Computed values

| compound | symmetry | case | method | remark | result |
|---|---|---|---|---|---|
| Chevrel-phase UMo6S8 | - | - | PET-OMat-S (machine-learned potential) | - | lowest zone-center optical phonon frequency (negative if imaginary) 55.03 cm^-1 |
| TiSnPt2S8 | C2/m | [001] axis strained uniaxially by +1.6% | GFN1-xTB (tight binding) | - | harmonic mean of the directional hole effective masses 0.703 m_e; strain energy Es 0.685 meV atom⁻¹; uniaxial stress (+ tensile, − compressive) 0.747 GPa |
| KLiInAs | R3m | - | r2SCAN meta-GGA | - | V/N 28 Å^3/atom |
| Sn2H2Cl4 | P21/c | at 1 GPa | DFT-LDA | doubtful | average electron effective mass 1.30 m_e |
| AgBC4As4 | P-43m | - | DFT (PBEsol) | - | median optical excitation energy 3.617 eV |
| MoPt2Se4Te2 | Cm | - | rev-vdW-DF2 | - | calculated VBM–CBM gap 0.0 eV |
| PtRu | R-3m | - | rSCAN | - | N(E) within ~0.2 eV of EF 1.372 states/eV per atom; average vF 4.476 10⁵ m/s |
| Co6PtNi | C2/m | [100] axis strained uniaxially by +2.4% | EAM (force field) | - | V/N 11 Å^3/atom |
| NiCu4Al2 | R-3m | [11-20] axis strained uniaxially by +1.6% | r2SCAN meta-GGA | - | V/N 12 Å^3/atom |
| Pb2NiF6 | P-3m1 | - | HSE06 hybrid DFT | - | V/N 13 Å^3/atom |
| LaFe4Al8 | I4/mmm | ferromagnetic (110) sheets with alternating magnetization | DFT-LDA | doubtful: it includes the strain energy of another functional's geometry | energy relative to the ferromagnetically initialized state -2.95 meV per Fe atom |
| Li2Sn3GeTe6 | C2/m | - | PET-OMAD-S (machine-learned potential) | without LO-TO splitting | highest Γ-point phonon frequency 253 cm^-1 |